Compound & Symmetry & System & Functional & Remark & Substitutional energy [eV] \\
\hline
Ag2HgBr2I2 & C2 & Zn substituting for Ag (site 1 of 2), 1 in 10 & r2SCAN+D3(BJ) & - & 0.01 \\
ZnSiO3 & Ibam, No. 72 & tin-on-zinc substitution, 1 in 8 & DFT-r2SCAN & doubtful: it includes the strain energy of another functional's geometry & 1.72 \\
orthorhombic LaScO3 & Pnma, No. 62 & phosphorus-on-oxygen substitution (4-fold site), 1 in 24 & DFT-r2SCAN & - & 7.86 \\
PtTe & R-3m & Cr substituting for Pt, 1 in 14 & PET-OMat-S (machine-learned potential) & doubtful: it includes the strain energy of another functional's geometry & 1.09 \\
MgSnO2 & Pmm2, No. 25 & germanium-on-tin substitution (site 1 of 2), 1 in 6 & SCAN+rVV10 & doubtful: the cell isn't fully relaxed & 0.51 \\
MgZnO2 & P2/m & N substituting for O (next to 4 Mg and 2 Zn), 1 in 16 & DFT-PBEsol & - & 5.15 \\
LaPdAuIn & R3m, No. 160 & nickel-on-gold substitution, 1 in 8 & DFT-PBEsol & - & 0.60 \\
Co6SiGe2 & P-62m, No. 189 & zinc-on-germanium substitution, 1 in 6 & r2SCAN+rVV10 & doubtful: it includes the strain energy of another functional's geometry & 0.21 \\
K2Te5 & C2/m, No. 12 & arsenic-on-tellurium substitution (4-fold site), 1 in 20 & DFT-HSE06 & doubtful: it includes the strain energy of another functional's geometry & 1.23 \\
TiTaN & P3m1, No. 156 & phosphorus-on-nitrogen substitution, 1 in 9 & DFT-PBEsol & - & 3.33 \\
In3Ga3S2Te4 & Cm, No. 8 & selenium-on-sulfur substitution (site 1 of 2), 1 in 6 & DFT (LDA) & doubtful: it includes the strain energy of another functional's geometry & 0.18 \\
La2Cu3GaGe4 & P-4m2, No. 115 & lead-on-germanium substitution (site 1 of 3), 1 in 16 & DFT-r2SCAN & - & 0.92 \\
Lu2ZnO4 & C2/m, No. 12 & zirconium-on-lutetium substitution (site 2 of 2), 1 in 8 & DFT-r2SCAN & doubtful: it includes the strain energy of another functional's geometry & 0.86 \\
Ga4Al4Te3Se5 & P3m1, No. 156 & chlorine-on-selenium substitution (site 2 of 5), 1 in 20 & PBEsol+D3 & doubtful: it includes the strain energy of another functional's geometry & 0.29 \\
NiAl8 & I4/mmm, No. 139 & gallium-on-aluminum substitution (next to 11 Al and 1 Ni), 1 in 24 & DFT-PBEsol & - & 0.10 \\
Rb3OI & Pm-3m, No. 221 & bromine-on-iodine substitution, 1 in 7 & DFT-HSE06 & doubtful: it includes the strain energy of another functional's geometry & -0.31 \\
SrCaPdGa & C2, No. 5 & germanium-on-gallium substitution, 1 in 7 & PET-MAD-S 1.6 (machine-learned potential) & - & -0.33 \\
NpNi2Si2 & I4/mmm, No. 139 & lead-on-silicon substitution, 1 in 16 & SevenNet-0 (machine-learned potential) & - & 2.44 \\
ilmenite-type ZnTiO3 & R-3 & As substituting for Zn, 1 in 8 & MACE-MPA-0+D3(BJ) (machine-learned potential) & - & 1.83 \\
Ga4As3Sb & Cm & Bi substituting for Sb (site 2 of 2), 1 in 6 & DFT-HSE06 & doubtful: it includes the strain energy of another functional's geometry & 0.69 \\
La3CSb & Pm-3m, No. 221 & strontium-on-lanthanum substitution, 1 in 24 & SCAN+rVV10 & doubtful: it includes the strain energy of another functional's geometry & 0.45 \\
TiCr2 & Fd-3m, No. 227 & vanadium-on-titanium substitution, 1 in 8 & DFT-HSE06 & - & 0.25 \\
Be2PN3 & Cmc21, No. 36 & selenium-on-nitrogen substitution (next to 3 Be and 1 P), 1 in 18 & DFT (LDA) & doubtful: it includes the strain energy of another functional's geometry & 7.21 \\
Ta5GaSi2 & Fmmm, No. 69 & tin-on-gallium substitution, 1 in 4 & DFT-r2SCAN & - & 1.11 \\